According to MACE-MPA-0 (machine-learned potential), AlCoIrZr (#216) (-1.2% biaxial strain in the (001) plane) has a lowest optical phonon at the zone centre (negative if imaginary) of 149.1 cm⁻¹.
At the LDA level, BaNbO₇SrTa (#1) shows a theoretical band gap of 4.19 eV.